PET-OMat-S (machine-learned potential) run on hexagonal SnBi (space group P63/mmc) finished: energy relative to the Cmce structure = 28.81 meV/atom
vdW-DF-cx run on hexagonal PbO (space group P63mc) (remark: doubtful: it relaxed to a cell whose proportions differ from the given one's by over 8%) finished: energy relative to the Cmce structure = 148.0 meV/atom
optB86b-vdW run on alpha-As finished: energy relative to the Cmce structure = -36.28 meV/atom